Simulation summary

| crystal | case | method | result |
|---|---|---|---|
| monocation [Cu(C6H5O3)(H2O)4]⁺ in water solution | octahedral, doublet, ligand bound by 1 carbonyl O and 1 phenolic O; ligand, in any protonation state: maltolate | ωB97M-V/SMD//B3LYP-D4 with no outer waters | q_IAO(Cu) 1.43 e; intrinsic atomic orbital charge on the maltolate ligand -0.68 e; mean IAO fragment charge per aquo ligand 0.06 e; intrinsic atomic orbital (IAO) charge of the most positive hydrogen 0.439 e; Nα − Nβ on Cu 0.77 |
| aqueous [Cu(C10H8N2)(H2O)4]²⁺ ion | octahedral, doublet, ligand bound by 2 ring N; ligand, in any protonation state: 2,2′-bipyridine | ωB97M-V/SMD//B3LYP-D4 with no outer waters | q_IAO(Cu) 1.40 e; intrinsic atomic orbital charge on the 2,2′-bipyridine ligand 0.32 e; mean IAO fragment charge per aquo ligand 0.07 e; intrinsic atomic orbital (IAO) charge of the most positive hydrogen 0.438 e; Nα − Nβ on Cu 0.74 |